First-principles data

With hybrid DFT (HSE06), we obtain for interstitial H next to interstitial O in monoclinic HfO2 (space group P21/c) (charge 0, spin 1/2, about C1 symmetry, nucleus: H with 1 O at 0.97 Å and 1 Hf at 2.52 Å, part of the defect, 2.28 Å from the atom with the most spin) (remark: this charge is never the stable one) an A_iso(¹H) of -18.4 MHz, a ¹H anisotropic hyperfine constant b (A∥ = a + 2b) of 13.9 MHz, an atomic spin population (Voronoi partitioning) of 0.002 electrons, a l = 0 projected spin population in the atom's PAW sphere of -0.004 electrons and a PAW-sphere p spin population of the atom of 0.002 electrons.